Simulation summary

Crystal & Space group & Case & Method & Energy of formation [eV] \\
\hline
barium zirconium tungsten nitride (BaZrWN$_4$) & No. 11 & neutral W-on-Zr antisite, pure-element reservoirs, 28-atom supercell & DFT-PBEsol & 4.53 \\